DFT results

Compound  Case  Functional  Remark  Result
bare W(110)  MoOF4 adsorbed on a full inhibitor layer of (dimethylamino)trimethylsilane (bound by SiMe3(NMe2) → SiC5H14N* + ½ H2; 2.0 per nm²), less one molecule per cell,, 1.48 nm² cell, gas at 10 Pa  transition-state theory on optB88-vdW//r2SCAN+rVV10  not checked against measurements; with estimated vibrations  log10 of the fractional coverage of physisorbed or chemisorbed intact molecules in equilibrium with the gas at 400 °C, not counting reactions 0.0
methyl-terminated amorphous SiO2 with residual OH (2.8 Si-CH3 and 1.4 OH per nm²), a model of SiOCH  AsH3 adsorbed, surface cell area 1.45 nm², p = 10 Pa  transition-state theory on r2SCAN+rVV10  not checked against measurements; one patch of a glass that a learned potential made; the slab may have a lower form  log10 of the fractional coverage of physisorbed or chemisorbed intact molecules in equilibrium with the gas at 250 °C, not counting reactions -7.5
clean (111) surface of copper  tetrakis(ethylmethylamido)hafnium adsorbed on a full inhibitor layer of butylphosphonic acid (bound by BuPO3H2 → PC4H10O3* + ½ H2; 5.4 per nm²), less one molecule per cell,, surface cell area 1.48 nm², p = 10 Pa  transition-state theory on optB88-vdW//r2SCAN+rVV10  not checked against measurements; the reference layer relaxed to a lower form; with estimated vibrations  log10 of the fractional coverage of physisorbed or chemisorbed intact molecules in equilibrium with the gas at 250 °C, not counting reactions -9.2
a-Al2O3 slab with 7.2 surface OH per nm²  trichloro(cyclopentadienyl)hafnium adsorbed, surface cell area 1.11 nm², p = 10 Pa  transition-state theory on HSE06-D3(BJ)//r2SCAN+rVV10  not checked against measurements; includes a surface proton's move; one patch of a glass that a learned potential made; the slab has a lower form  log10 of the fractional coverage of physisorbed or chemisorbed intact molecules in equilibrium with the gas at 250 °C, not counting reactions 0.0
TiN(100) (clean surface)  TiCl4 adsorbed on a full inhibitor layer of aniline (bound by aniline → C6H6N* + ½ H2; 4.5 per nm²), surface cell area 1.78 nm², p = 10 Pa  transition-state theory on optB88-vdW//r2SCAN+rVV10  not checked against measurements; its electronic state is in doubt; the adsorbed precursor has a lower state, perhaps behind a barrier; with estimated vibrations  log10 of the fractional coverage of physisorbed or chemisorbed intact molecules in equilibrium with the gas at 250 °C, not counting reactions -7.9
clean (0001) surface of ruthenium  tricarbonyl(trimethylenemethane)ruthenium adsorbed on a full inhibitor layer of pivalic acid (bound by tBuCOOH → C5H9O2* + ½ H2; 3.8 per nm²), surface cell area 1.57 nm², p = 10 Pa  transition-state theory on r2SCAN+rVV10  not checked against measurements; with estimated vibrations  log10 of the fractional coverage of physisorbed or chemisorbed intact molecules in equilibrium with the gas at 250 °C, not counting reactions -8.5
amorphous Si3N4 film surface with NH2 and NH site densities of 4.3 and 4.3 nm⁻², respectively  bis(ethylcyclopentadienyl)ruthenium adsorbed on a full inhibitor layer of 1,2,4-triazole (bound by triazole + NH2* → C2H2N3* + NH3; 3.4 per nm²), surface cell area 1.16 nm², p = 10 Pa  transition-state theory on ωB97M-V//r2SCAN+rVV10  not checked against measurements; one patch of a glass that a learned potential made; the slab has a lower form; with estimated vibrations  log10 of the fractional coverage of physisorbed or chemisorbed intact molecules in equilibrium with the gas at 250 °C, not counting reactions -5.5
amorphous HfO2 with 6.7 OH per nm²  butanethiol adsorbed, 1.19 nm² cell, gas at 10 Pa  transition-state theory on ωB97M-V//r2SCAN+rVV10  not checked against measurements; one patch of a glass that a learned potential made  log10 of the fractional coverage of physisorbed or chemisorbed intact molecules in equilibrium with the gas at 250 °C, not counting reactions -3.3